First-principles data

When ScRh2Sb in Fm-3m is calculated with DFT-r2SCAN, the ωp is 4.28 eV, the rms electron group velocity at EF is 3.59 ×10⁵ m/s and the product of resistivity and mean free path is 10.2 ×10⁻¹⁶ Ω m².
When La2ZnGe3 in Fmmm is calculated with DFT-r2SCAN, the ωp is 3.07 eV, the rms electron group velocity at EF is 4.66 ×10⁵ m/s, the product of resistivity and mean free path is 27.2 ×10⁻¹⁶ Ω m², the lowest plasma frequency ωp is 2.29 eV, the largest principal plasma frequency is 3.44 eV and the best-axis ρλ is 22.8 ×10⁻¹⁶ Ω m².
When TmCuGe in P63/mmc is calculated with DFT-r2SCAN, the ωp is 2.93 eV, the rms electron group velocity at EF is 4.82 ×10⁵ m/s, the product of resistivity and mean free path is 33.0 ×10⁻¹⁶ Ω m², the lowest plasma frequency ωp is 1.90 eV, the largest principal plasma frequency is 3.33 eV and the best-axis ρλ is 25.7 ×10⁻¹⁶ Ω m².
When TaIr4Al5 in P4/mmm is calculated with DFT-r2SCAN, the ωp is 4.05 eV, the rms electron group velocity at EF is 7.50 ×10⁵ m/s, the product of resistivity and mean free path is 23.7 ×10⁻¹⁶ Ω m², the lowest plasma frequency ωp is 3.86 eV, the largest principal plasma frequency is 4.15 eV and the best-axis ρλ is 22.6 ×10⁻¹⁶ Ω m².
We ran DFT-r2SCAN on Pd5Cu4Ga in P4/mmm and found that its ωp is 5.12 eV, its rms electron group velocity at EF is 7.50 ×10⁵ m/s, its product of resistivity and mean free path is 14.8 ×10⁻¹⁶ Ω m², its lowest plasma frequency ωp is 4.79 eV, its largest principal plasma frequency is 5.27 eV and its best-axis ρλ is 13.4 ×10⁻¹⁶ Ω m².
We ran DFT-r2SCAN on SrLaMg4Pt2 in Amm2 and found that its ωp is 3.09 eV, its rms electron group velocity at EF is 3.85 ×10⁵ m/s, its product of resistivity and mean free path is 22.0 ×10⁻¹⁶ Ω m², its lowest plasma frequency ωp is 2.28 eV, its largest principal plasma frequency is 3.77 eV and its best-axis ρλ is 15.2 ×10⁻¹⁶ Ω m².
We ran DFT-r2SCAN on Ti10PtSb5 in I422 and found that its ωp is 1.85 eV, its rms electron group velocity at EF is 1.97 ×10⁵ m/s, its product of resistivity and mean free path is 30.9 ×10⁻¹⁶ Ω m², its lowest plasma frequency ωp is 1.29 eV, its largest principal plasma frequency is 2.63 eV and its best-axis ρλ is 16.5 ×10⁻¹⁶ Ω m².
When La3AuN in Cmcm is calculated with r2SCAN+rVV10, the ωp is 3.37 eV, the rms electron group velocity at EF is 3.81 ×10⁵ m/s, the product of resistivity and mean free path is 17.7 ×10⁻¹⁶ Ω m², the lowest plasma frequency ωp is 2.65 eV, the largest principal plasma frequency is 3.68 eV and the best-axis ρλ is 14.6 ×10⁻¹⁶ Ω m².
When Y2Mn5B4 in Fmmm is calculated with DFT-r2SCAN, the ωp is 2.36 eV, the rms electron group velocity at EF is 2.56 ×10⁵ m/s, the product of resistivity and mean free path is 24.0 ×10⁻¹⁶ Ω m², the lowest plasma frequency ωp is 2.12 eV, the largest principal plasma frequency is 2.62 eV and the best-axis ρλ is 20.0 ×10⁻¹⁶ Ω m².
When IrIn4S2 in C2/m is calculated with r2SCAN+rVV10, the ωp is 2.67 eV, the rms electron group velocity at EF is 6.66 ×10⁵ m/s, the product of resistivity and mean free path is 48.3 ×10⁻¹⁶ Ω m², the lowest plasma frequency ωp is 1.07 eV, the largest principal plasma frequency is 3.49 eV and the best-axis ρλ is 32.3 ×10⁻¹⁶ Ω m².
We ran DFT-r2SCAN on fluorite-type CoSi2 in Fm-3m and found that its ωp is 6.54 eV, its rms electron group velocity at EF is 7.98 ×10⁵ m/s and its product of resistivity and mean free path is 9.33 ×10⁻¹⁶ Ω m². When it is measured, the plasma energy is 5.8 eV (optical).
When Eu2Zn2P3 in C2/m is calculated with DFT-r2SCAN, the ωp is 0.87 eV, the rms electron group velocity at EF is 2.32 ×10⁵ m/s, the product of resistivity and mean free path is 163 ×10⁻¹⁶ Ω m², the lowest plasma frequency ωp is 0.61 eV, the largest principal plasma frequency is 1.19 eV and the best-axis ρλ is 93.0 ×10⁻¹⁶ Ω m².
We ran r2SCAN+U on Pu2HCl3 in C2/m and found that its ωp is 0.46 eV, its rms electron group velocity at EF is 0.53 ×10⁵ m/s, its product of resistivity and mean free path is 134 ×10⁻¹⁶ Ω m², its lowest plasma frequency ωp is 0.28 eV, its largest principal plasma frequency is 0.63 eV and its best-axis ρλ is 72.8 ×10⁻¹⁶ Ω m².
We ran DFT-r2SCAN on Y5IrS4 in I4/mmm and found that its ωp is 3.70 eV, its rms electron group velocity at EF is 5.04 ×10⁵ m/s, its product of resistivity and mean free path is 20.5 ×10⁻¹⁶ Ω m², its lowest plasma frequency ωp is 2.35 eV, its largest principal plasma frequency is 4.21 eV and its best-axis ρλ is 16.1 ×10⁻¹⁶ Ω m².
When Zr2Ni3Ir3 in Pmmm is calculated with DFT-r2SCAN, the ωp is 4.25 eV, the rms electron group velocity at EF is 4.60 ×10⁵ m/s, the product of resistivity and mean free path is 13.7 ×10⁻¹⁶ Ω m², the lowest plasma frequency ωp is 3.34 eV, the largest principal plasma frequency is 4.82 eV and the best-axis ρλ is 10.8 ×10⁻¹⁶ Ω m².
We ran DFT-r2SCAN on BaNiIr2 in R3m and found that its ωp is 3.34 eV, its rms electron group velocity at EF is 3.77 ×10⁵ m/s, its product of resistivity and mean free path is 21.1 ×10⁻¹⁶ Ω m², its lowest plasma frequency ωp is 0.71 eV, its largest principal plasma frequency is 4.06 eV and its best-axis ρλ is 14.2 ×10⁻¹⁶ Ω m².
When La6SbAs2Te3 in C2/m is calculated with r2SCAN+rVV10, the ωp is 2.90 eV, the rms electron group velocity at EF is 4.91 ×10⁵ m/s, the product of resistivity and mean free path is 30.5 ×10⁻¹⁶ Ω m², the lowest plasma frequency ωp is 2.60 eV, the largest principal plasma frequency is 3.06 eV and the best-axis ρλ is 27.9 ×10⁻¹⁶ Ω m².
When Ca2N2Br in C2/c is calculated with DFT-r2SCAN, the ωp is 2.49 eV, the rms electron group velocity at EF is 4.17 ×10⁵ m/s, the product of resistivity and mean free path is 39.6 ×10⁻¹⁶ Ω m², the lowest plasma frequency ωp is 0.44 eV, the largest principal plasma frequency is 3.96 eV and the best-axis ρλ is 16.4 ×10⁻¹⁶ Ω m².
When CoMnRuO6 in P42nm is calculated with r2SCAN+U, the ωp is 0.37 eV, the rms electron group velocity at EF is 0.80 ×10⁵ m/s, the product of resistivity and mean free path is 316 ×10⁻¹⁶ Ω m², the lowest plasma frequency ωp is 0.35 eV, the largest principal plasma frequency is 0.38 eV and the best-axis ρλ is 309 ×10⁻¹⁶ Ω m².
When Ba3Si23 in Pm-3n is calculated with DFT-r2SCAN, the ωp is 1.50 eV, the rms electron group velocity at EF is 1.98 ×10⁵ m/s and the product of resistivity and mean free path is 47.3 ×10⁻¹⁶ Ω m².
When YPd5Si2 in Immm is calculated with DFT-r2SCAN, the ωp is 3.77 eV, the rms electron group velocity at EF is 4.89 ×10⁵ m/s, the product of resistivity and mean free path is 18.4 ×10⁻¹⁶ Ω m², the lowest plasma frequency ωp is 3.16 eV, the largest principal plasma frequency is 4.24 eV and the best-axis ρλ is 14.6 ×10⁻¹⁶ Ω m².
When Ag2MnSbSe4 in Pmn21 is calculated with r2SCAN+rVV10, the ωp is 0.74 eV, the rms electron group velocity at EF is 1.91 ×10⁵ m/s, the product of resistivity and mean free path is 190 ×10⁻¹⁶ Ω m², the lowest plasma frequency ωp is 0.39 eV, the largest principal plasma frequency is 1.14 eV and the best-axis ρλ is 88.5 ×10⁻¹⁶ Ω m².
We ran DFT-r2SCAN on TiPtAl in P-62m and found that its ωp is 2.64 eV, its rms electron group velocity at EF is 3.55 ×10⁵ m/s, its product of resistivity and mean free path is 26.6 ×10⁻¹⁶ Ω m², its lowest plasma frequency ωp is 0.72 eV, its largest principal plasma frequency is 4.46 eV and its best-axis ρλ is 9.37 ×10⁻¹⁶ Ω m².
When Mg4NiAu2 in R-3m is calculated with DFT-r2SCAN, the ωp is 5.20 eV, the rms electron group velocity at EF is 7.52 ×10⁵ m/s, the product of resistivity and mean free path is 14.5 ×10⁻¹⁶ Ω m², the lowest plasma frequency ωp is 4.38 eV, the largest principal plasma frequency is 5.56 eV and the best-axis ρλ is 12.8 ×10⁻¹⁶ Ω m².
When VCoIr in P63/mmc is calculated with DFT-r2SCAN, the ωp is 3.05 eV, the rms electron group velocity at EF is 3.36 ×10⁵ m/s, the product of resistivity and mean free path is 21.4 ×10⁻¹⁶ Ω m², the lowest plasma frequency ωp is 2.45 eV, the largest principal plasma frequency is 3.98 eV and the best-axis ρλ is 12.9 ×10⁻¹⁶ Ω m².
We ran DFT-r2SCAN on CaYIr4Ge4 in P4/mmm and found that its ωp is 4.20 eV, its rms electron group velocity at EF is 6.22 ×10⁵ m/s, its product of resistivity and mean free path is 18.4 ×10⁻¹⁶ Ω m², its lowest plasma frequency ωp is 3.68 eV, its largest principal plasma frequency is 5.08 eV and its best-axis ρλ is 13.1 ×10⁻¹⁶ Ω m².
We ran DFT-r2SCAN on Ti5ZnAl2 in I4/mmm and found that its ωp is 2.97 eV, its rms electron group velocity at EF is 2.33 ×10⁵ m/s, its product of resistivity and mean free path is 14.7 ×10⁻¹⁶ Ω m², its lowest plasma frequency ωp is 2.31 eV, its largest principal plasma frequency is 3.25 eV and its best-axis ρλ is 11.9 ×10⁻¹⁶ Ω m².
When La3Mg3Pd2Pt in P-62m is calculated with DFT-r2SCAN, the ωp is 3.16 eV, the rms electron group velocity at EF is 3.37 ×10⁵ m/s, the product of resistivity and mean free path is 18.2 ×10⁻¹⁶ Ω m², the lowest plasma frequency ωp is 2.76 eV, the largest principal plasma frequency is 3.84 eV and the best-axis ρλ is 12.4 ×10⁻¹⁶ Ω m².
When LaMgIr2Ge2 in P-3m1 is calculated with DFT-r2SCAN, the ωp is 5.12 eV, the rms electron group velocity at EF is 5.57 ×10⁵ m/s, the product of resistivity and mean free path is 11.7 ×10⁻¹⁶ Ω m², the lowest plasma frequency ωp is 2.80 eV, the largest principal plasma frequency is 5.95 eV and the best-axis ρλ is 9.18 ×10⁻¹⁶ Ω m².
When Y2Ir2Si in C2/c is calculated with DFT-r2SCAN, the ωp is 2.76 eV, the rms electron group velocity at EF is 2.86 ×10⁵ m/s, the product of resistivity and mean free path is 20.6 ×10⁻¹⁶ Ω m², the lowest plasma frequency ωp is 2.20 eV, the largest principal plasma frequency is 3.51 eV and the best-axis ρλ is 14.0 ×10⁻¹⁶ Ω m².
When La6As3PS2 in C2/m is calculated with r2SCAN+rVV10, the ωp is 3.61 eV, the rms electron group velocity at EF is 6.75 ×10⁵ m/s, the product of resistivity and mean free path is 26.2 ×10⁻¹⁶ Ω m², the lowest plasma frequency ωp is 3.59 eV, the largest principal plasma frequency is 3.62 eV and the best-axis ρλ is 25.6 ×10⁻¹⁶ Ω m².
We ran r2SCAN+rVV10 on PdI2Br in Pmmn and found that its ωp is 3.24 eV, its rms electron group velocity at EF is 3.97 ×10⁵ m/s, its product of resistivity and mean free path is 22.0 ×10⁻¹⁶ Ω m², its lowest plasma frequency ωp is 1.41 eV, its largest principal plasma frequency is 4.80 eV and its best-axis ρλ is 13.2 ×10⁻¹⁶ Ω m².